Calculated properties

1. trigonal tellurium (space group P3_121, no. 152), (0001) plane strained biaxially by +1%: GGA-PBE lowest optical-branch frequency at the BZ center (negative for an imaginary mode) 82.08 1/cm
2. HfZr2NbO8 (space group R-3m, no. 166): MACE-MPA-0 (machine-learned potential) lowest optical-branch frequency at the BZ center (negative for an imaginary mode) 77.79 1/cm
3. GaAlPSb (space group Pmm2, no. 25): PET-OMAD-S (machine-learned potential) lowest optical-branch frequency at the BZ center (negative for an imaginary mode) 75.45 1/cm
4. WTiO4 (space group Cmmm, no. 65): MACE-MPA-0 (machine-learned potential) (remark: doubtful: it relaxed to a cell whose proportions differ from the given one's by over 8%) lowest optical-branch frequency at the BZ center (negative for an imaginary mode) -140.3 1/cm
5. WReS2Se2 (space group P-6m2, no. 187): optB88-vdW lowest optical-branch frequency at the BZ center (negative for an imaginary mode) 21.43 1/cm
6. Li2BiNbO6 (space group R-3, no. 148): CHGNet 0.3.0 (machine-learned potential) lowest optical-branch frequency at the BZ center (negative for an imaginary mode) -121.3 1/cm
7. LaLuCO (space group R3m, no. 160): GGA-PBEsol (remark: doubtful) lowest optical-branch frequency at the BZ center (negative for an imaginary mode) -159.4 1/cm
8. Mo3Co (space group P4/mmm, no. 123): PET-OMat-S (machine-learned potential) lowest optical-branch frequency at the BZ center (negative for an imaginary mode) 92.87 1/cm
9. Ga2ScN3 (space group P6_3mc, no. 186): GGA-PBE lowest optical-branch frequency at the BZ center (negative for an imaginary mode) 52.86 1/cm, average ε_∞ 6.443, n_avg (long-wavelength limit, mean over directions) 2.538, refractive index difference n_e − n_o -0.022
10. Pb2HfSnO6 (space group R3m, no. 160): SevenNet-l3i5 (machine-learned potential) lowest optical-branch frequency at the BZ center (negative for an imaginary mode) -89.81 1/cm
11. ScInN2 (space group R-3m, no. 166), ε_biax = -2.4% in the (0001) plane, all other strains zero: GGA-PBEsol lowest optical-branch frequency at the BZ center (negative for an imaginary mode) 148.8 1/cm, average ε_∞ 8.810
12. Li2ClBr (space group P3m1, no. 156), (0001) plane strained biaxially by +2%: revPBE+D3(BJ) lowest optical-branch frequency at the BZ center (negative for an imaginary mode) 62.63 1/cm, average ε_∞ 2.635
13. AgCuAl (space group Imm2, no. 44): MACE-MPA-0 (machine-learned potential) lowest optical-branch frequency at the BZ center (negative for an imaginary mode) 123.8 1/cm
14. LuYOsZn (space group F-43m, no. 216): GGA-PBEsol lowest optical-branch frequency at the BZ center (negative for an imaginary mode) 96.41 1/cm
15. MoSSe (space group P6_3mc, no. 186), (0001) plane strained biaxially by +0.8%: GFN1-xTB (tight binding) (remark: doubtful: it relaxed to a cell whose proportions differ from the given one's by over 8%) lowest optical-branch frequency at the BZ center (negative for an imaginary mode) 17.40 1/cm
16. Na3As (space group P63/mmc): r²SCAN lowest optical-branch frequency at the BZ center (negative for an imaginary mode) 63.01 1/cm